DFT results

| crystal | space group | theory | remark | excess enthalpy over a mechanical mixture of Cmmm Sc2PSbO8 and Cmmm Sc2PAsO8 [meV/atom] |
|---|---|---|---|---|
| orthorhombic Sc4P2SbAsO16 | Immm, #71 | vdW-DF3-opt1 | doubtful: it includes the strain energy of another functional's geometry | 3.659 |